Computed values

Crystal & Symmetry & System & Theory & Remark & Result \\
\hline
TaNb2Pd3 & P4/mmm & - & MACE-MPA-0 (machine-learned potential) & - & Voigt–Reuss–Hill shear modulus 69.21 GPa; polycrystalline Young's modulus (Hill) 185.9 GPa; C11 306.4 GPa; C12 139.2 GPa; C13 143.4 GPa; C33 316.6 GPa \\
WLaMgCaO6 & Cm, no. 8 & - & DFT (LDA) & doubtful: it includes the strain energy of another functional's geometry & E_form -2.96 eV per atom \\
BaS2O6 & R3, no. 146 & - & SevenNet-0+D3(BJ) (machine-learned potential) & without LO-TO splitting & highest optical phonon frequency at Γ 1134 1/cm \\
TaGeSi & Fdd2, no. 43 & - & HSE03 & - & mean density of states in a window of roughly ±0.2 eV centred on EF 0.220 states/eV per atom \\
PtV5 & Cmmm, no. 65 & - & HISS & - & mean density of states in a window of roughly ±0.2 eV centred on EF 0.375 states/eV per atom \\
Zn3CdS4 & Amm2, no. 38 & - & DFT (PBEsol) & - & E_form -0.76 eV per atom \\
Pd3AuW2 & Pmm2, no. 25 & uniaxial strain ∥ [001]: +0.8% & MS-PBEl & - & volume per atom 15.1 A^3/atom \\
Mn2CuAgO4 & P-6m2, no. 187 & - & DFT (r2SCAN) & not the ground state & volume per atom 11.9 A^3/atom \\
Sn4S6TeSe & P3m1 & - & HSE06+D3(BJ) & doubtful: it includes the strain energy of another functional's geometry & mixing energy relative to Sn2S3Se and Sn2S3Te in the P-3m1 structure 3.958 meV atom⁻¹ \\
Ga4InAs3NSb & Cm, no. 8 & - & DFT (r2SCAN) & - & volume per atom 22.1 A^3/atom \\
cubic NbCaO3 & - & - & DFT (PBEsol) & - & E_form -2.81 eV per atom \\
InTaF6 & Fm-3m, no. 225 & - & WC & - & E_form -2.87 eV per atom \\
NaBaAlH6 & F-43m & - & DFT (PBEsol) & - & lowest Γ-point phonon frequency excluding acoustic modes (imaginary reported as negative) 105.2 1/cm; direction-averaged optical dielectric constant 4.231; orientationally averaged refractive index in the long-wavelength limit 2.057; Δn (ne − no) 0.000 \\
W2Nb2C3 & Imm2, no. 44 & - & PET-OMat-S (machine-learned potential) & - & compression modulus 282 GPa \\
delta-TaNO & - & +1.5% biaxial strain parallel to (001) & PET-OMAD-S (machine-learned potential) & - & total energy per atom referenced to zero strain 6.112 meV atom⁻¹; average in-plane stress (tensile positive) 4.877 GPa \\
Na3Ba2CaP2Bi & Amm2, no. 38 & - & r²SCAN+D4 & - & volume per atom 28.7 A^3/atom \\